crystal  space group  method  calculated min. direct gap [eV]
Rb3LaF6  C2/m  r²SCAN  6.577
orthorhombic Ba₂TiSnO₆  Amm2, No. 38  HSE  4.310